[DFT (r2SCAN)] amorphous In-Ga-Zn oxide (In:Ga:Zn = 3:2:1), In atom (with a share of the trapped electrons; neighbours O at 2.16, 2.20, 2.24, 2.32 and 2.55 Å; nearest metal In at 2.94 Å; 1.67 Å from the defect) at an O vacancy with one H 2.4 Å away (charge -1; as H on metal; the missing O was bonded to 1 In, 1 Ga and 2 Zn; the metals nearest to the vacant site are In at 1.7 Å, In at 1.9 Å, Ga at 2.5 Å, In at 2.5 Å and In at 3.4 Å) (remark: a learned potential made the glass; it may ionize in a larger cell; metals trap two of the electrons, and in HSE06 such forms are almost never as stable as charge +1): increase in s-electron count within the atomic sphere relative to the same atom without the defect = 0.10
[r2SCAN+rVV10] a-SiO2 (4.1 OH/nm²), band of the Si-O stretch of OH bonded to Si (mixed with the bend of OH bonded to Si; motion of the slab's own bonds; the higher in wavenumber of 2 such; one mode per cell) at the reacting site before the step O-SiHCl2* + H2O → O-SiHCl(OH)* + HCl (earlier: SiHCl3 binds at O-H and loses Cl as HCl), 1.5 nm² cell (remark: such values missed their lab check in r2SCAN+rVV10; one small patch, and a learned potential made the glass): band position (harmonic approximation) = 1062 cm-1
[r2SCAN+rVV10] otherwise bare Al0.25Ga0.75N(10-10), reaction Mg(C5H5)2(g) + NH2* → NH(MgC5H5)* + C5H6(g) (exchange with a surface group; the two bonds swap partners) at a surface Ga atom, a neighbouring N bears H, 1.29 nm² cell (remark: not checked against measurements; a higher saddle may lie on the way; crowded by its periodic images; one random arrangement of the alloy; the saddle covers only a later part of the step; the saddle covers only part of the step): backward barrier from the adsorbed products = 0.57 eV
[hybrid DFT (HSE06)] tetragonal BaTiO3 (P4mm), Ir on Ti's site (remark: the perfect host is probably unstable at 0 K; a charge may not be stable): photoluminescence linewidth at room temperature for recombination of a conduction-band electron with the defect in charge state +1 = 0.66 eV
[DFT (r2SCAN)] niobium diboride (NbB2) (P6/mmm), V_B–F complex, F next to 1 B (remark: not checked against measurements; the real crystal is probably full of vacancies, unlike this ideal one): ZPE-uncorrected E_bind(F_i–vacancy) with attraction taken as positive = 2.23 eV, vacancy trapping energy of interstitial fluorine with zero-point correction (positive when trapping is favorable) = 2.24 eV
[DD-r2SCAN] hafnium silicate (HfSiO4) (I41/amd), La at the Hf position, net spin 2 μB at charge +1 and 1 μB at charge 0: donor level (0/+) above Ev = 1.02 eV, donor level (0/+) below Ec = 7.57 eV
[rev-vdW-DF2] reaction Hf(NH2)(Cp)* → HfCp(NH)* + H* on Hf/N-terminated HfN(100) (remark: this method missed its lab check; the barrier may be too low, as DFT didn't follow the whole path): transition-state energy relative to the adsorbed reactant = 0.72 eV
[HSE06-D3(BJ)//r2SCAN+rVV10] Si(111) with a monolayer of H (one on each outermost Si atom), etch step (*Si)3SiI + I2(g) → (*Si)2SiI2 + *SiI (I2 breaking the Si-Si back bond), 1.15 nm² cell (remark: its k-points omit Γ, so the gap may be too wide): calculated initial thin-slab band gap including surface states = 1.85 eV, slab HOMO energy vs. vacuum before the reaction step = -5.48 eV, slab conduction band minimum (CBM) including surface states, relative to vacuum, before reaction = -3.63 eV
[DD-PBE0 on HSE06 geometries] alpha-alumina (R-3c), vacancy–Hf defect pair (V(Al)–Hf(Al)), charge 0, spin 1, about C1 symmetry, nucleus: Al with 6 O at 1.84 to 1.99 Å, 3.38 Å from the atom with the most spin (remark: the isotropic part lacks core polarization): isotropic ²⁷Al HFCC = -10.1 MHz, axial part b of the aluminum-27 hyperfine interaction (A∥ = A_iso + 2b) = 0.60 MHz
[r2SCAN molecular dynamics] silicon carbide (SiC) (P63mc), recoil event initiated on the silicon sublattice, 4H polytype, on one of the polytype's inequivalent sites, bonded to 4 C, 192-atom cell at 0 K, kicked about 3° off [000-1], 68° from pointing at a bonded neighbour, on a line that passes 0.2 Å from the C atom 3.1 Å ahead (remark: not checked against measurements; the damage lies in a narrow window, as a stronger kick left none; from the kinematics of one head-on collision with a free atom): kinematic threshold energy Eth of incident Xe ions for any lasting lattice damage = 70.6 eV, minimum electron kinetic energy to reach the recoil threshold for any residual lattice damage = 382 keV
[rev-vdW-DF2] the reaction Ir(EtCp)(CO)2* → Ir(CO)2* + (EtCp)* on Ir(111) precovered with 1.9 (EtCp) per nm², 1.61 nm² cell (remark: this method missed its lab check on clean surfaces' barriers; the barrier may be too high, as the path starts above the reactants' lowest state): transition-state energy referenced to the vapor-phase reactant = -2.25 eV, ΔETS relative to the clean surface (gas-phase reference for both) = 1.00 eV
[rev-vdW-DF2] atomic O on the stepped Ru(10-15) surface, the most weakly bound atom of an adsorbed layer of 14.8 O atoms/nm² (15 per cell), with the others left on the surface, most stable site: O height above the topmost atoms of the clean surface = 0.78 Å, shortest O–Ru distance = 1.95 Å, nearest-neighbor O–O distance between this atom and the rest of the layer = 2.71 Å, Bader charge of the oxygen atom = -0.70 e
[DFT (r2SCAN)] Ga2O3 in the amorphous state, O atom (bonded to 3 Ga; 3.95 Å from the defect) at interstitial H (charge +1; as a hydroxyl; nearest metals Ga at 2.4 Å, Ga at 2.5 Å, Ga at 3.0 Å, Ga at 3.1 Å and Ga at 3.2 Å) (remark: not checked against measurements; a learned potential made the glass; without the cell's charged background, about 0.2 eV higher per unit of positive charge; with the core hole its sign may differ): initial-state O 1s core-level shift (CLS) from the mean O binding energy in the defect-free film = 0.76 eV, initial-state O 1s core-level binding energy shift relative to the same atom in the defect-free structure = 0.29 eV
[PBEsol on HSE06 geometries] HfZrO4 (Pc), Mg on Hf's site next to W on Hf's site, polar orthorhombic phase, Hf and Zr in alternate (001) planes, charge +1, spin 1/2, about C1 symmetry, nucleus: Hf with 7 O at 2.02 to 2.28 Å, 2.28 Å from the atom with the most spin (remark: the isotropic part lacks core polarization): isotropic hyperfine coupling constant of ¹⁷⁷Hf = -13.5 MHz, axial part (A∥ − A_iso)/2 of the ¹⁷⁷Hf hyperfine tensor = -0.63 MHz
[DFT (r2SCAN)] O_i close to the Si(001)–Si2N2O boundary, 4.4 Å into the amorphous Si2N2O from interface 1, bonded to 2 Si at charge 0, bonded to 3 Si at charge -2 (remark: one site in one model; shallow levels aren't counted; includes a wider rearrangement of the stack): most stable charge state over the full Si bandgap = 0.00 e
[DFT (PBEsol)] Hf0.5Zr0.5O2:Ce (Pca2₁, Ce on 12.5% of cation sites), clamped to the polar phase's (001) plane at +2% biaxial strain, in its own lowest orientation, one quasi-random Hf14Zr14Ce4O64 cell (remark: not checked against measurements): shortest cell edge in the pseudocubic setting = 5.024 Å, second-longest pseudocubic lattice parameter = 5.189 Å, length of the longest pseudocubic cell edge = 5.383 Å
[PBE0-D3(BJ) on r2SCAN+rVV10 geometries] borosilicate glass with four B to 15 Si (modelled as Si30B8O72), one CO2 molecule, at one cell's bottleneck, in a ring of 8 Si, 2 B and 10 O atoms, centred 1.78 Å from the nearest atom of the undisturbed glass, closest contact C to O 2.39 Å (remark: not checked against measurements; the glass is a bond-switching model; a lower site may be missing): migration barrier from the lowest-energy site to the highest saddle point on the most favorable path through the glass = 1.42 eV
[DFT (r2SCAN)] amorphous In-Ga-Zn oxide (In:Ga:Zn = 2:1:1), O atom (bonded to 2 In, 1 Ga and 1 Zn; 2.86 Å from the defect) at interstitial H (charge +1; as a hydroxyl; nearest metals Ga at 2.3 Å, In at 2.6 Å, In at 2.8 Å, Ga at 3.1 Å and In at 3.2 Å) (remark: not checked against measurements; a learned potential made the glass; includes a lasting rearrangement of the glass; without the cell's charged background, about 0.2 eV higher per unit of positive charge; with the core hole its sign may differ): initial-state O 1s core-level shift (CLS) from the mean O binding energy in the defect-free film = 0.23 eV, initial-state O 1s core-level binding energy shift relative to the same atom in the defect-free structure = 0.15 eV
[ωB97M-V//r2SCAN+rVV10] bare anatase TiO2(001), etch step CF4(g) → CF3 (on 1 O and 1 Ti) + F (on 1 Ti), with the surface's Ti-O parted (CF4 breaking its C-F bond), 1.28 nm² cell (remark: not checked against measurements; a higher saddle may lie on the way; the saddle covers only a later part of the step; the surface is metastable, as it has a lower form): intrinsic activation energy (relative to the adsorbed reactant) = 1.88 eV, TS energy relative to separated reactants = 1.63 eV, Ea,overall (largest rise from any state to a later one) = 1.88 eV
[RPBE on rescaled r2SCAN geometries] NiAl (Pm-3m), free-standing 1.07 nm thick (111) film, 13 atomic layers, both faces Al-terminated, with 7.1 N atoms/nm² adsorbed in an ordered layer on the top face, 300 K, current along [10-1] (remark: not checked against measurements): σ/σ_bulk in the constant relaxation time approximation with τ = τ_bulk = 0.275
[r2SCAN-D4//ωB97X-D3(BJ)] product complex of the gas-phase protolysis Sn(N(CH3)2)4 + N2H4 → Sn(N(CH3)2)3(NH2NH) + HN(CH3)2, singlet (remark: not checked against measurements): ΔH_298 with respect to the isolated reactants = -46.1 kJ/mol
[DD-PBE0 on HSE06 geometries] diamond (carbon), W on a lattice site, charge +1, spin 1/2, about D2d symmetry, nucleus: C with 4 C at 1.53 to 1.55 Å, 4.38 Å from the atom with the most spin, mean of 8 alike: isotropic ¹³C hyperfine coupling constant = 1.29 MHz, ¹³C anisotropic hyperfine parameter b (A∥ = a + 2b) = 0.23 MHz, net spin within the atom's Voronoi cell = 0.000 electrons
[HISS] F on O's site in amorphous Ga-Zn oxide (Ga:Zn = 2:1) (remark: a learned potential made the glass; not checked against measurements): standard deviation across sites of the reaction energy ΔE for V_O (q = 0) + ½F2 → filled vacancy (q = +1) at EF = E_CBM = 0.42 eV, standard deviation across sites of the reaction energy ΔE for V_O (q = +2) + ½F2 → filled vacancy (q = +1) at EF = E_CBM = 0.49 eV
[PW6B95-D3(BJ)//ωB97X-D3(BJ)] the gas-phase ligand exchange MoH2(EtCp)2 + AlH3 → MoH3(EtCp) + AlH2(EtCp) (remark: not checked against measurements): H(TS) − ΣH(isolated starting reactants) at 298 K for step 1 of 2 on the singlet path = 72.1 kJ/mol
[ωB97M-V/SMD//B3LYP-D4] W–O bond cleavage in WO2(OH)-OWO2OH (a cluster model of WO3) by H3PO4 in aqueous solution, 1 further explicit water, etchant at 1 mol/L, a path on which the metal first binds the new group (remark: this method missed its lab check; includes the metal's uptake of water; the metal may hold too few waters; forms with a further bridge, which can be much lower, were left out): ΔEel(separated reactants → reactant complex) = -83.2 kJ/mol, relative electronic energy of TS1 (W–O bond forming, separated reactants = 0) = -84.4 kJ/mol, Eel(INT1, bond intact, new non-water group on the metal) − Eel(separated reactants) = -104.9 kJ/mol, relative electronic energy of TS2 (W–O bond forming, separated reactants = 0) = -96.9 kJ/mol, electronic energy, with respect to the isolated reactants, of the second intermediate with the bond unbroken and a new group other than H2O bound to the metal centre = -100.7 kJ/mol, E_elec(TS3, W–O cleavage) − ΣE_elec(isolated reactants) = -61.0 kJ/mol
[r2SCAN+rVV10] freestanding ZrO2 membrane with (111) faces and 6 cation layers, derived from the polar oIII polymorph (Pca2_1), polar axis c, with 1 × (OH⁻ added on the positive face and H⁺ added on the negative face) per 46 Å² cell (remark: not checked against measurements): average M–(μ_2-OH) bond length at the P− surface = 2.22 Å, mean Bader charge of μ_2-OH on the face at the negative end of the polarization = -0.72 e
[hybrid DFT (HSE06)] molybdenite (molybdenum disulfide) (P63/mmc), H–Ta defect pair (H(i)–Ta(Mo)), 2H polytype, at the measured lattice, charge 0, C2v symmetry, local vibrational mode: the 2nd highest of 4: harmonic wavenumber ν̃ = 1545 cm-1
[RPBE//rev-vdW-DF2] HCHO on Rh(111) + 2.5 Me-amd/nm² precoverage, 1.57 nm² cell, Me-amd: N,N'-dimethylacetamidinate (remark: the same calculation in rev-vdW-DF2 missed its lab check on clean surfaces): ΔE_ads (negative for stable adsorption) = -0.21 eV
[DD-r2SCAN] magnesium oxide (MgO), Mn at the Mg position, net spin 3 μB at charge +2 and 4 μB at charge +1: double donor level (+/2+) above Ev = 2.24 eV, double donor level (+/2+) below Ec = 6.38 eV
[r2SCAN+rVV10] monoclinic HfO2(001) after amination, bearing bridging NH2 at 3.8 nm⁻² and bridging OH at 3.8 nm⁻², band of the twist of NH2 bonded to two Hf (mixed with the wag of NH2 bonded to two Hf; 3 modes per cell) at the reacting site before the step N-H* + HfCl4 → N-HfCl3* + HCl, 1.1 nm² cell (remark: not checked against measurements): absolute IR intensity A per cell (E-field perpendicular to the surface) = 5.5 km/mol
[rev-vdW-DF2] AbC BcA-stacked parallel bilayer of CdI2-structured ZnBr2 on ZrSe2, sites lettered from the bottom, anions in capitals, strained to a common lattice (remark: not checked against measurements): valence band edge referenced to the upper vacuum level = -5.658 eV, E_CBM w.r.t. the vacuum above the top surface = -5.289 eV
[DFT (PBEsol)] a-InGaZnO4 (6.9 OH/nm²), band of the bend of OH bonded to Ga and In (the highest in wavenumber of 3 such; 2 modes per cell) at the reacting site after the step O-H* + MoO2Cl2 → O-MoO2Cl* + HCl, 1.2 nm² cell (remark: such values missed their lab check in r2SCAN+rVV10; one small patch, and a learned potential made the glass; the product may have lower forms): harmonic vibrational frequency (intensity-weighted average) = 1113 cm-1